{"compound": "trigonal Cu6In3Al2GaO12", "space_group": "P-31m", "system": "biaxially strained by +2% in the (0001) plane", "method": "PBE", "unit-cell parameter a [Å]": 5.531, "lattice constant c [Å]": 11.54, "mass density [g/cm³]": 5.659, "average distance from each atom to its closest neighbor [Å]": 1.922, "distance from aluminum to the closest atom in its first coordination shell [Å]": 2.030, "longest Al bond length in the first coordination shell [Å]": 2.030}